{"formula": "Si hopping along Si²⁺-O-Si⁴⁺ at a Si(110)/SiO2 interface, model A (across 27: Si-O-Si 149°) at -0.1% strain", "xc": "PET-MAD (a learned potential)", "formation energy relative to the atom in crystalline Si [eV]": 2.98, "energy change in the hop [eV]": 0.268}